Computed values

calcium dibromide (CaBr2) in Fm-3m, no. 225 was studied in PET-MAD-S 1.6+D3(BJ) (machine-learned potential), where its ΔHf equals -2.4 eV atom⁻¹. As measured, CaBr2 (Pnnm) has a formation enthalpy of -682.8 kJ/mol.